Calculated properties

an InAlAs2(11-20) slab (space group P3m1, No. 156) (thickness t = 4.1 Å) was studied in r²SCAN, where its surface energy equals 0.52 J/m².
Within PBEsol, a BaIr2P2(101) slab (space group I4/mmm, No. 139) (thickness t = 7.5 Å) is found to have a theoretical band gap of 0.00 eV.
In the lab, ZrO2 (monoclinic, P21/c) shows a mean surface energy of 2.9 J/m² (surface enthalpy, hydrated surface, averaged over facets, calorimetry on nanoparticles). a monoclinic ZrO2(010) slab (space group P21/c, No. 14) (thickness t = 7.9 Å) was studied in rigid-ion Morse (force field), where its surface energy equals 3.82 J/m².
CoNiB (space group Ima2, No. 46) was studied in PBEsol, where its density of states within about 0.4 eV of the Fermi level equals 1.005 states/eV per atom, its spin polarisation near the Fermi level equals -18.50 % and its largest spin moment on one atom equals 0.296 μB.
A neutral Si vacancy (site 1 of 2) in SiGe (space group P63mc) (32-atom cell) was studied in PBEsol (remark: doubtful), where its net spin moment of the cell equals 0.330 μB and its largest spin moment on one atom equals 0.022 μB.
Tin on the molybdenum site (Sn_Mo) (site 1 of 2) in MoWN2 (space group P-6m2, No. 187) (doped with 11.1% tin) was studied in LDA, where its density of states within about 0.4 eV of the Fermi level equals 0.419 states/eV per atom.
Si3Ge5 (space group P-43m, No. 215) was studied in mBJ, where its theoretical band gap equals 0.93 eV.
A sheet of Hf3ZrSe8 was studied in GLLB-SC, where its hole mass (harmonic mean over directions) equals 0.218 m_e.
Within HSE06@PBE, a LiPbOI(010) slab (space group C2/m, No. 12) (thickness t = 4.1 Å) is found to have a theoretical band gap of 4.08 eV.
TaW2Mo3 (space group Cmm2) was studied in MACE-MPA-0 (machine-learned potential) (remark: without LO-TO splitting), where its highest zone-center phonon equals 232 cm⁻¹.
a FeCo2(0001) slab (space group P-3m1, No. 164) (thickness t = 18.2 Å) was studied in PBE+D2, where its magnetic moment equals 1.93 μB per atom.
Within r²SCAN, BaGa2Au3 (space group P-3m1) is found to have a density of states within about 0.4 eV of the Fermi level of 0.380 states/eV per atom.